DFT results

Within r2SCAN meta-GGA, PtPdEu₂Ge₆ (space group Amm2, #38) is found to have an average volume per atom of 20.1 Å^3/atom.